Simulation summary

Crystal; Space group; Method; Result
SrCaSe₆; P4̄; AFQMC; E_coh 3.498 eV/atom
Sr₄CaS₅; I4/mmm; rSCAN; mh* (harmonic average over directions) 0.559 m_0